Ti2TaZrSi4 in Pmmm by PBEsol => ΔH_f -0.53 eV atom⁻¹
TaAlO4 in P2/c by r2SCAN => ΔH_f -3.20 eV atom⁻¹
Pb3GeS4 in P4/mmm by SevenNet-0 (machine-learned potential) => ΔH_f -0.41 eV atom⁻¹
GeSi6C7 in R3m by PBE => ΔH_f -0.17 eV atom⁻¹
ScAgKCsCl6 in F-43m by optB88-vdW (remark: doubtful: it includes the strain energy of another functional's geometry) => ΔH_f -2.17 eV atom⁻¹
SnHgNAs in P3m1 by PBE => ΔH_f 0.49 eV atom⁻¹
CoMoSi4 in Cmme by MACE-MPA-0 (machine-learned potential) => ΔH_f -0.25 eV atom⁻¹
ordered Mg0.5Cd0.25Zn0.25O in Pm by LDA (remark: doubtful: it includes the strain energy of another functional's geometry) => ΔH_f -2.01 eV atom⁻¹